Simulation summary

rev-vdW-DF2 run on SiH [P-3m1], two-dimensional (2D) nanosheet, 2-layer stack finished: calculated VBM–CBM gap = 2.1 eV
PET-OMat-S (machine-learned potential) run on VTiGe2Si2 [F222] finished: mean atomic volume = 14 Å³/atom